First-principles data

quartz-type boron arsenate / r²SCAN / static dielectric constant ε0 6.6
AgMgO₄V in I4̄ / r²SCAN / static dielectric constant ε0 6.8
PSbSr₃ in Pnma / r2SCAN and r2SCAN+rVV10 / static dielectric constant ε0 17.4
Ag₂BiS₄Y in P2/m / r²SCAN / static dielectric constant ε0 47.9